With r2SCAN, we obtain for ordered Zr$_{0.25}$Ti$_{0.75}$V$_{2}$ (space group Cm) a Bader partial charge averaged over Zr sites of 1.02 e, a Bader partial charge averaged over Ti sites of 1.07 e and a Bader partial charge averaged over V sites of -0.53 e. Calculations on KLiO (space group Cmce) with r2SCAN yield a magnitude of C$_{Q}$(Li) of 0.610 MHz, a frequency of the uppermost Li NQR line of 0.309 MHz, an electric field gradient (EFG) V$_{zz}$ at oxygen nuclei of 4.02 ×10²¹ V/m², an oxygen electric field gradient (EFG) asymmetry parameter of 0.20, a magnitude of C$_{Q}$(O) of 2.49 MHz and a frequency of the uppermost O NQR line of 0.741 MHz. With r2SCAN+U, we obtain for La$_{2}$MnGaO$_{6}$ (space group P2$_{1}$/c) a Curie temperature T$_{C}$ of 12 K, a mean-field ordering temperature of 17 K, a Weiss temperature of 17 K, a bandwidth of the spin-wave dispersion of 4.6 meV, a magnon stiffness constant D of 8.1 meV Å² and an exchange stiffness constant A$_{ex}$ of 0.11 pJ/m. Calculations on K$_{2}$Mg$_{2}$SeS$_{2}$ (space group C2/m) with r2SCAN+rVV10 yield an average Bader volume of K of 22.3 Å^3, an average Bader volume of Mg of 6.4 Å^3, an average Bader volume of Se of 44.5 Å^3 and an average Bader volume of S of 41.7 Å^3.